We ran HSE06 on r2SCAN geometries on a Ga atom (bonded to 4 O; 3.93 Å from the defect) at interstitial H (charge -1; as a hydroxyl; nearest metals Ga at 2.5 Å, Ga at 2.6 Å, Zn at 2.6 Å, Ga at 2.8 Å and Zn at 2.9 Å) in a-InGaZnO4 model prepared by cooling at 270 K/ps (remark: such values missed their lab check; a learned potential made the glass; it may ionize in a larger cell; metals trap two of the electrons, and in HSE06 such forms are almost never as stable as charge +1) and found that its quadrupole coupling C_Q of ⁷¹Ga is 24.1 MHz.